{"formula": "SrCuAs", "sg": "P6₃/mmc, No. 194", "xc": "DFT-r2SCAN", "thermal pressure coefficient along the a axis at 300 K [MPa/K]": 3.0, "compressive thermal stress along b per unit temperature rise in a fixed cell at 300 K [MPa/K]": 3.0, "temperature derivative of thermal pressure in the c direction at 300 K [MPa/K]": 2.4}
{"formula": "AgGaSeS", "sg": "I2₁2₁2₁, No. 24", "xc": "DFT-r2SCAN", "thermal pressure coefficient along the a axis at 300 K [MPa/K]": 1.2, "compressive thermal stress along b per unit temperature rise in a fixed cell at 300 K [MPa/K]": 1.6, "temperature derivative of thermal pressure in the c direction at 300 K [MPa/K]": 0.88}